Calculated properties

## Ba2Zn3Ga4Ge (P-4m2)
r2SCAN meta-GGA results
nearest neighbours (Zn–Ga): 2.64 Å
nearest neighbours (Ga–Ge): 2.66 Å
nearest neighbours (Ba–Ga): 3.41 Å

## Cu<sub>6</sub>GeWSe<sub>8</sub> (P6<sub>3</sub>mc, No. 186)
r2SCAN meta-GGA results
electrons per atom (filled shells, Cu 3d): 9.7
band centre from the valence band top (filled shells, Cu 3d): -2.39 eV
electrons per atom (filled shells, Ge 4s): 1.4
band centre from the valence band top (filled shells, Ge 4s): -9.79 eV
electrons per atom (filled shells, Ge 4p): 2.2
electrons per atom (filled shells, W 5d): 5.0

## Na<sub>3</sub>Zn<sub>2</sub>RuO<sub>6</sub> (C2/m, No. 12)
r2SCAN meta-GGA results
calculated least direct gap: 1.28 eV

## Sn<sub>2</sub>VF<sub>6</sub> (P-3m1, No. 164)
r²SCAN+U results
formation energy: -2.53 eV per atom

## Li10N3Cl (P-6m2)
r2SCAN meta-GGA results
formation energy: -0.67 eV per atom

## Bi<sub>4</sub>SnTe<sub>7</sub> (P-3m1, No. 164)
HSE06 hybrid DFT results
calculated least direct gap: 0.81 eV
calculated band gap with spin-orbit coupling: 0.00 eV

## CeMn(AsO4)2 (I-4m2, no. 119)
r²SCAN+U results
energy above hull: 22 meV/atom
density: 5.06 g/cm³

## YThPd<sub>6</sub> (P4/mmm, No. 123)
r2SCAN meta-GGA results
colour CIELAB (L*): 78
colour CIELAB (a*): 1
colour CIELAB (b*): -3
colour CIELAB (C*): 3